TlAgTe (space group Pnma) by HSE06 → computed least direct gap 1.22 eV, computed band gap with spin-orbit coupling 0.81 eV
Cu2ZnGeTeS3 (space group No. 1) by r2SCAN+rVV10 → energy of formation -0.44 eV per atom
LaRuGa2 (space group No. 62) by r2SCAN → volume 19.9 Å³ per atom
Th3AsN3 (space group No. 148) by HSE06 → energy of formation -1.71 eV per atom
CaZrN2 (space group No. 166), neutral Ca-site vacancy (VCa), Ca-rich limit by r2SCAN → defect formation energy 5.47 eV
LiSc(SeO4)2 (space group No. 82) by r2SCAN, of the electrons alone, at long wavelengths → refractive index 1.936, birefringence 0.055
KAsO2NH (space group No. 148) by r2SCAN → elongation of the equilibrium shape 1, flatness of the equilibrium shape 1.03, share of the equilibrium shape on its main form of face 50 %, mean surface energy of the equilibrium shape 0.32 J/m², formation energy of a 5 nm particle -1.034 eV per atom, sphericity of the equilibrium shape 0.911
Mg18Hg17ZnS36 (space group C2) by r2SCANh → computed band gap 2.15 eV
Ca3MoO6 (space group R-3) by r2SCAN → electronic permittivity 4.00, lowest optical vibration at Γ 112 cm⁻¹, highest vibration at Γ, with the longitudinal shift 778 cm⁻¹
Ti4BN3 (space group No. 221) by r2SCAN → energy of formation -1.63 eV per atom
Fe3Co4 (space group No. 139) by r2SCAN → volume 11.3 Å³ per atom
InAsSe3 (space group R3m) by HSE06 → computed band gap 1.02 eV
Y10Sn3Sb3 (space group No. 189) by r2SCAN+rVV10 → density 6.01 g/cm³, energy above competing phases -2 meV/atom, cohesive energy 4.90 eV/atom, states at Fermi level 0.64 per eV per atom
ZrCo2B2 (space group I4/mmm), (001) surface by RPBE → adsorption energy of H by RPBE -0.37 eV, adsorption energy of N by RPBE -1.98 eV, adsorption energy of H less that of N by RPBE 1.61 eV
Sc5Se5S2 (space group No. 12) by r2SCAN+rVV10 → energy of formation -1.99 eV per atom
SrPd3Bi2 (space group No. 12), (100) surface plane by r2SCAN → work function 4.09 eV